Calculated properties

| crystal | case | theory | remark | ¹⁷O quadrupole coupling constant (C_Q) [MHz] | EFG asymmetry parameter η |
|---|---|---|---|---|---|
| amorphous form of InGaZnO<sub>4</sub> | O atom (bonded to 1 In and 2 Ga; 3.00 Å from the defect) at interstitial H (charge -1; as a hydroxyl; nearest metals Ga at 2.5 Å, Zn at 2.7 Å, In at 3.0 Å, In at 3.2 Å and Zn at 3.6 Å) | r2SCAN | such values missed their lab check; a learned potential made the glass; metals trap two of the electrons, and in HSE06 such forms are almost never as stable as charge +1; includes a lasting rearrangement of the glass | 5.52 | 0.33 |